First-principles data

Within r2SCAN meta-GGA, Ag6 F8 Hg1 in R3̄ is found to have a valence-band hole effective mass within the ab plane of 8.2 m0 and a c-axis hole effective mass of 27 m0.
Within r²SCAN+rVV10, C₁₆H₁₆Cl₂GaNO₃ in P1̄ is found to have a m*_h (18° off [110]) of 11 m0 and an effective mass of holes in the [11̄0] direction of 28 m0.
NaNpI4 in C2/m was studied in r²SCAN+rVV10, where its hole effective mass along the b axis equals 1.3 m0, its effective mass of holes at 13° to the ab-plane normal equals 2.3 m0 and its m* of holes at 13° from the a-axis equals 7.4 m0.
Br1 Mn1 Sb1 Se2 in Pnma was studied in r²SCAN+rVV10, where its hole effective mass along the b axis equals 1.0 m0, its c-axis hole effective mass equals 1.5 m0 and its hole effective mass along [100] equals 2.8 m0.
Within r2SCAN meta-GGA, Na2YPuO4 in P2/m is found to have a hole effective mass along the b axis of 31 m0 and an effective hole mass along a direction tilted 6° from the c axis of 34 m0.
Within r2SCAN meta-GGA, B1 Ca1 K1 O3 in C2/m is found to have an effective hole mass along a direction tilted 23° from the c axis of 5.4 m0, a hole effective mass along the b axis of 6.6 m0 and a m*_h (6° off [101]) of 15 m0.
Within r2SCAN meta-GGA, Fe1 Na3 O8 Tl3 in C2/m is found to have a hole effective mass along [100] of 1.1 m0 and a hole effective mass along the b axis of 3.6 m0.
Within r²SCAN+rVV10, I6 K1 Li1 Te1 in P312 is found to have a valence-band hole effective mass within the ab plane of 4.8 m0 and a c-axis hole effective mass of 7.0 m0.